| Crystal | Space group | Functional | Result |
|---|---|---|---|
| Ba3Fe2RhO9 | P6_3mc, No. 186 | r2SCAN+U | bulk modulus 124 GPa |
| GdPt2In | P6_3/mmc, No. 194 | r2SCAN meta-GGA | field gradient Vzz (Gd) -8.31 ×10²¹ V/m²; field gradient's asymmetry (Gd) 0.00; quadrupole coupling size (Gd) 255 MHz; highest NQR line (Gd) 128 MHz; field gradient Vzz (In) 15.9 ×10²¹ V/m²; field gradient's asymmetry (In) 0.00 |